Simulation summary

When InGaZnO4 (R3m) with Ce on 11.1% of the Zn sites (1.4×10²¹ cm⁻³) (crystal with Ga and Zn in separate layers, periodic array of neutral dopants, at the undoped r2SCAN lattice, no spin-orbit coupling) is calculated with TASK on r2SCAN geometries (remark: not checked against measurements), the Ce contribution to the conduction band minimum is 1.2 % and the exchange splitting of the conduction band minimum (minority minus majority spin) is 0.015 eV.
We ran DFT-r2SCAN on In2O3 (Ia-3) at a substitutional Ce doping level of 1.9×10²¹/cm³ (6.25% of In positions) (ordered array of neutral impurities, 6 nearest-neighbor O, pure host's r2SCAN lattice, local symmetry 2, spin-orbit coupling neglected) (remark: not checked against measurements; another form is close in energy, and other methods may prefer it; dopant states pin the Fermi level, so the carrier count is an estimate) and found that its Ce contribution to the conduction band minimum is 0.8 % and its exchange splitting of the conduction band minimum (minority minus majority spin) is 0.004 eV.